PBE+D3(BJ) run on Ga2B2N3P (Pmm2), under an applied pressure of 2 GPa finished: longest distance from Ga to its first shell of neighbours = 1.974 Å, change in volume = -2.694 %